Computed values

## V8Al7 (P4_2/mnm, tetragonal)
r²SCAN results
mean Bader atomic volume of vanadium: 13.6 Å3
mean Bader atomic volume of aluminum: 15.3 Å3

## Ba8Rh3Ag2 (C2/m, monoclinic)
r²SCAN results
mean Bader atomic volume of barium: 39.3 Å3
mean Bader atomic volume of rhodium: 41.8 Å3
mean Bader atomic volume of silver: 50.3 Å3